Simulation summary

crystal & system & theory & remark & Ir 4f7/2 BE (vs. E_F, one-point calibration to experiment) [eV] & Ir 4f7/2 core-level shift with respect to the substrate line [eV] & ΔBE_initial(Ir 4f7/2) vs. substrate peak [eV] & core-hole screening contribution to the Ir 4f7/2 BE shift relative to the substrate signal [eV] \\
\hline
clean Ir(111) & surface Ir atom (bonded to 9 Ir, and to C of the adsorbate; 0.1 Å above the adsorbate-free surface's top heavy atom) beside the adsorbed product of the step Ru(EtCp)2 → Ru(EtCp)* + EtCp*, coverage = 0.98/nm2 & r²SCAN ΔSCF on r²SCAN+rVV10 geometries & its lab check passed, but had no case like this; the product may have lower forms & 60.49 & -0.32 & -0.44 & 0.12 \\